DFT results

Formula & System & Functional & Remark & Result \\
\hline
CoCl$_{2}$(10$\bar{1}$4) with a single CoCl$_{2}$ unit added & reaction Co* + Cl* + HCOOH(g) → Co(HCOO)* + HCl(g) at the added Co atom (originally bonded to 4 Cl), surface unit cell of 1.49 nm² & HSE06-D3(BJ)//r2SCAN+rVV10 & not checked against measurements & reaction energy of the ligand's uptake -0.08 eV \\
fluorite CaF$_{2}$ & Ga interstitial defect, in the lowest-energy configuration along its migration path & HSE06 & a rival form or path lies close; not checked against measurements & relaxation volume ΔV$_{rel}$ of the +1 charge state, Fermi energy at the valence band edge 21.5 Å³; relaxation volume (charge state +1, electron reservoir at the CBM) 33.7 Å³ \\